Simulation summary

When the SnTi4C2Se(11-20) surface (P-6m2) (6.4 Å film) is calculated with PBEsol, the DOS within ~0.2 eV of EF is 0.706 states/eV per atom.
When Mo10WTi3Ta2 (Pmmm) is calculated with r²SCAN, the mean atomic volume is 16 Å³/atom.